amorphous In2O3, O atom (bonded to 3 In; 2.65 Å from the defect) at interstitial H (charge +1; as a hydroxyl; nearest metals In at 2.7 Å, In at 2.7 Å, In at 2.7 Å, In at 2.8 Å and In at 2.9 Å)
functional: r²SCAN
remark: such values missed their lab check; a learned potential made the glass
oxygen-17 quadrupolar coupling C_Q: 4.96 MHz
electric-field-gradient (EFG) asymmetry η: 0.47